hcp-Ru STGB (11-24)[1-100] with Ge solute, 0.65 nm² per solute atom
functional: GGA-PBEsol
remark: the same calculation in r2SCAN missed its lab check
min E_seg vs. substitutional solute in bulk Ru (E_seg < 0: segregation favored): -1.08 eV